Calculations on the V_Se^0 defect in a sheet of PdPtTe3Se (24-atom cell) with rVV10 yield an electronic DOS in a window of about ±0.4 eV centered on the Fermi energy of 0.462 states/eV per atom.

Calculations on tetragonal Al4ZnNi in #141 with BEEF-vdW (remark: doubtful: it includes the strain energy of another functional's geometry) yield an E_form of -0.2 eV atom⁻¹.

With hybrid DFT (HSE06), we obtain for monoclinic Cu5Pd7 (1 0 0) in #12 (10.8 Å film) an electronic DOS in a window of about ±0.2 eV centered on the Fermi energy of 0.433 states/eV per atom.

Calculations on a two-dimensional structure of monoclinic SnTaZrSe6 in #8 (1 layer) with HSE06+D3(BJ) (remark: doubtful) yield a work function Φ of 5.3 eV.

With MACE-MPA-0 (machine-learned potential), we obtain for rutile-type iridium oxide (1 0 0) (6.7 Å film) an E_surf of 1.7 J/m^2.

Calculations on trigonal W11MoS6Te18 in #157 with B3LYP (remark: doubtful) yield a calculated max. energy gap near E_F of 0.999 eV and a calculated energy separation between the highest filled and lowest empty states of 0.999 eV.

With DFT (r2SCAN), we obtain for rhombohedral Mo3Nb2 (0001) in #166 (9.2 Å film) an E_surf of 3.4 J/m^2.

With DFT (PBEsol), we obtain for orthorhombic Sr2ZnAsBi in #36 a bulk modulus B of 36 GPa.